{"compound": "monoclinic hafnia", "system": "Sc(Hf)-Li(i), charge +1, spin 1/2, about C1 symmetry, nucleus: O with 1 Li at 2.14 Å, 1 Sc at 2.19 Å and 2 Hf at 2.21 to 2.27 Å, with the most spin", "method": "HSE06 hybrid DFT", "isotropic ¹⁷O hyperfine coupling a [MHz]": -45.8, "axial ¹⁷O hyperfine coupling b (A∥ = a + 2b) [MHz]": -120, "quadrupole coupling eQVzz/h of ¹⁷O [MHz]": -14.0, "field-gradient asymmetry η": 0.09, "net spin on the atom (in its Voronoi cell) [electrons]": 0.802, "net s spin on the atom (in its PAW sphere) [electrons]": 0.011}